First-principles data

Within DFT (PBEsol), monoclinic LiCa₂Y₃S₆ (C2/m) is found to have an average DOS within approximately ±0.4 eV of the Fermi level of 0.288 states/eV per atom, a GH of 46.49 GPa, an aggregate Young's modulus Y (VRH) of 114.7 GPa, a maximum phonon frequency at Γ (simulation cell) of 297.7 cm^-1, a mixing energy relative to CaYS₂ and LiYS₂ in the R3̄m structure of -6.002 meV per atom and an isotropic Poisson ratio (VRH) of 0.233.
A neutral Ge vacancy (next to 2 S and 4 Te) in Sn3Ge3STe5 (P1) (24-atom cell, from the pure elements) was studied in AM05 (remark: doubtful: it includes the strain energy of another functional's geometry), where its defect formation energy equals 0.15 eV.
tetragonal Y₄InSe₂S (I4/mmm) was studied in DFT (PBEsol), where its transverse elastic wave velocity in the polycrystal equals 2.736 km/s and its elastic-constant Debye temperature TD equals 314.9 K.
orthorhombic CuInS₂ (010) (Pna2₁) (15.5 Å film) was studied in DFT-LDA, where its IP equals 5.35 eV. Measurements on CuInS2 (I-42d) find an ionisation energy of 5.05 eV.
Within r²SCAN+SOC, orthorhombic ordered Sc₂Te₀.₅Se₀.₅ (Cmcm) (remark: doubtful: it includes the strain energy of another functional's geometry) is found to have a mixing energy relative to Sc₂Te and Sc₂Se in the I4/mmm structure of 25.66 meV per atom.
triclinic Lu₅Sc₃C₆ (P1) was studied in r2SCAN meta-GGA, where its transverse elastic wave velocity in the polycrystal equals 2.421 km/s and its elastic-constant Debye temperature TD equals 327.4 K.
tetragonal BaRh₂GeP (100) (I4mm) (8.0 Å film) was studied in r2SCAN meta-GGA, where its E_surf equals 1.21 J/m2.
orthorhombic CsRbPdSe₂ (010) (Imm2) (19.0 Å film) was studied in r²SCAN+SOC (remark: doubtful: it includes the strain energy of another functional's geometry), where its E_surf equals 0.43 J/m2.